Calculated properties

[PBEsol] the Σ5 (210)[001] symmetric tilt grain boundary in fcc Cu, pulled along its normal at 0 K with the lateral lattice held, 30-site bicrystal 3.6 Å across at its narrowest with boundaries 12 Å apart, 520 eV cutoff, strain counted from the clean bicrystal's length, tension positive: axial stress at an applied strain of 0% = 0.3 GPa, axial stress at an applied strain of 3% = 5.4 GPa, axial stress at an applied strain of 6% = 9.8 GPa, axial stress at an applied strain of 9% = 13.4 GPa, axial stress at an applied strain of 12% = 16.2 GPa, axial stress at an applied strain of 15% = 18.5 GPa
[r²SCAN] H inserted interstitially at a Σ3 symmetric tilt grain boundary in BCC Mo (boundary plane (111), tilt axis [1-10]), areal density of 1 H per 0.17 nm² of interface, extension normal to the interface at 0 K, in-plane cell vectors frozen, 30-site bicrystal, minimum width 4.5 Å, interfaces 14 Å apart, strain relative to the H-free bicrystal length, tensile stress positive: axial stress at an applied strain of 0% = -2.7 GPa, axial stress at an applied strain of 3% = 7.7 GPa, axial stress at an applied strain of 6% = 16.1 GPa, axial stress at an applied strain of 9% = 22.4 GPa, axial stress at an applied strain of 12% = 27.3 GPa, axial stress at an applied strain of 15% = 31.3 GPa